Computed values

Mo solute at the Σ3 (112)[1$\bar{1}$0] STGB in fcc Cu, one segregated atom for every 0.63 nm² of boundary / DFT-r2SCAN (remark: only its sign was checked against measurements) / Rice-Wang change in the work of separation per solute atom (negative if embrittling) (solute left where the cleavage finds it) 0.47 eV / change in the work of separation per area (solute left where the cleavage finds it) 0.12 J/m²
C substituting for Si at the coincidence interface of tetragonal MoSi2(110) with Ru(0001), one solute atom per 1.24 nm², matched at 7:19 surface cells, rotated by 4.2°, Ru strained by 1.6% and 1.3% / DFT-PBEsol (remark: the same calculation in r2SCAN missed its lab check; an idealized interface, with no sites tried inside the Ru; the conductor would break within itself first) / Rice-Wang change in the work of separation per solute atom (negative if embrittling) (solute on the MoSi2 fracture surface) 0.00 eV
Cr segregant at the Ta-terminated Mo(110)/WC-type TaN(0001) coincidence interface, 1 solute per 1.05 nm², 15:14 surface unit cell match, twist angle 0.4°, TaN strain 1.4% and -0.7% / DFT-r2SCAN (remark: this method missed its lab check; an idealized interface, with no sites tried inside the TaN; the host has moments that may be an artifact) / Rice-Wang change in the work of separation per solute atom (negative if embrittling) (solute on the Mo fracture surface) -0.27 eV / change in the work of separation per area (solute on the Mo fracture surface) -0.04 J/m²
Y at the Cu(111)/β-Si$_{3}$N$_{4}$(0001) coincidence interface, 1 solute per 0.50 nm², 9:1 surface unit cell match, twist angle 0°, Si$_{3}$N$_{4}$ strain -0.3% and -0.3% / DFT-PBEsol (remark: the same calculation in r2SCAN missed its lab check; an idealized interface, with no sites tried inside the Si3N4; the conductor would break within itself first; the fracture surfaces are metastable; includes a transfer of charge that parted faces wouldn't have) / Rice-Wang change in the work of separation per solute atom (negative if embrittling) (solute on the Si3N4 fracture surface) -1.49 eV